## Hf2ZrS6 [C2/m]
r²SCAN+rVV10 results
exfoliation energy: 16.1 meV/Å²
exfoliation energy: 62 meV/atom
exfoliation energy from a better stacking: 17.9 meV/Å²

## HfTa2Se6 [C2/m, monoclinic]
r²SCAN+rVV10 results
exfoliation energy: 22.6 meV/Å²
exfoliation energy: 83 meV/atom
exfoliation energy from a better stacking: 23.1 meV/Å²
layer states at Fermi level: 0.52 per eV per atom
layer work function: 5.02 eV